| Formula | System | Theory | Remark | Result |
|---|---|---|---|---|
| monoclinic HfO2 | Cu(i)–Al(Hf) center, charge -1, spin 1/2, about C1 symmetry, nucleus: O with 4 Hf at 2.08 to 2.29 Å, 2.47 Å from the atom with the most spin | HSE06 | this charge is never the stable one | ¹⁷O A_iso -38.8 MHz; electron–nuclear dipolar coupling constant T for ¹⁷O (A∥ = A_iso + 2T) -8.65 MHz; CQ(¹⁷O) -0.84 MHz; ηQ 0.83; atomic spin population (Voronoi partitioning) 0.069 electrons; net s-electron spin within the atom's projector augmented-wave sphere 0.004 electrons |
| alpha-Al2O3 | Zr(Al)–F(O) center, charge +1, spin 1/2, about C1 symmetry, nucleus: O with 3 Al at 1.83 to 1.99 Å and 1 Zr at 2.16 Å, 2.16 Å from the atom with the most spin | PBEsol on HSE06 geometries | - | ¹⁷O A_iso -4.29 MHz; electron–nuclear dipolar coupling constant T for ¹⁷O (A∥ = A_iso + 2T) -5.53 MHz; CQ(¹⁷O) 2.46 MHz; atomic spin population (Voronoi partitioning) 0.056 electrons |